We ran DFT (r2SCAN) on Ti2Rh5Si [Pbam, orthorhombic] and found that its number of 3d electrons per titanium atom in filled states is 2.7, its occupied Ti 3d band centre relative to EF is -2.92 eV, its number of 4d electrons per rhodium atom in filled states is 8.3, its occupied Rh 4d band centre relative to EF is -3.09 eV, its number of 3p electrons per silicon atom in filled states is 2.8 and its occupied Si 3p band centre relative to EF is -4.54 eV. We ran DFT (r2SCAN) on HfCo4In [F-43m, cubic] and found that its mean atomic volume is 13.8 Å3/atom.